crystal, space group, theory, remark, E_form [eV/atom]
hexagonal NbKO₂, "P6₃/mmc, #194", LAK, doubtful: it includes the strain energy of another functional's geometry, -2.38
tetragonal VSi₃, "I4/mmm, #139", PET-OMat-S (machine-learned potential), -, 0.11